First-principles data

Formula, Space group, Theory, Elastic Debye temperature [K]
Al2AsSb, Pmm2, PET-MAD-S 1.6 (machine-learned potential), 322.3
Ir₃O₈W, "Immm, no. 71", MACE-MPA-0 (machine-learned potential), 406.5